{"formula": "CsKS", "sg": "P4/nmm", "case": "(100) surface, 15.1 Å film", "xc": "HSE06 hybrid DFT", "surface energy [J/m²]": 0.22}
{"formula": "In5As2P2Sb", "sg": "P1", "xc": "r2SCAN-L", "remark": "doubtful: it includes the strain energy of another functional's geometry", "energy of mixing from In5As4Sb and In5P4Sb in the I-4 structure [meV/atom]": 1.106}
{"formula": "SiC₂N₄", "sg": "No. 224", "case": "Ru atom occupying a Si lattice site, 1 out of 8", "xc": "DD-RSH-CAM", "calculated gap between filled and empty levels [eV]": 4.761}
{"formula": "RuWNiCuAl₄", "sg": "No. 42", "xc": "r2SCAN-L", "density of states within about 0.4 eV of the Fermi level [states/eV per atom]": 0.353}
{"formula": "ilmenite-type CuVO3", "sg": "R-3", "xc": "mBJ", "mean electron mass [electron masses]": 1.84}
{"formula": "NbW₅Mo₂", "sg": "No. 12", "case": "neutral W vacancy (next to 2 Mo, 1 Nb and 5 W), 24-site supercell, all Δμ = 0 relative to the elemental phases", "xc": "r2SCAN meta-GGA", "defect formation energy [eV]": 4.05}
{"formula": "Sc₄InN₃", "sg": "No. 194", "case": "Zr atom occupying a Sc lattice site (3-fold site), 1 out of 24", "xc": "r2SCAN+rVV10", "substitution energy [eV]": 0.45}
{"formula": "MgHf2C", "sg": "R3m", "case": "B substituting for C, 1 in 7", "xc": "r2SCAN meta-GGA", "substitution energy [eV]": 1.20}
{"formula": "Sn2Ge3Se2Te3", "sg": "R3m", "case": "(11-20) surface, 6.3 Å film", "xc": "r2SCAN meta-GGA", "calculated band gap [eV]": 0.84}
{"formula": "YRhH6", "sg": "R-3m", "case": "Hf substituting for Y, 1 in 8", "xc": "AM05", "remark": "doubtful: it includes the strain energy of another functional's geometry", "substitution energy [eV]": 2.55}
{"formula": "NiAl3", "sg": "Pnma", "case": "As substituting for Al (3-fold site), 1 in 24", "xc": "r2SCAN+rVV10", "density of states within about 0.4 eV of the Fermi level [states/eV per atom]": 0.265}
{"formula": "CoNi", "sg": "P-6m2", "case": "(11-20) surface, 3.7 Å film", "xc": "DFT (PBEsol)", "net moment [μB per atom]": 1.35}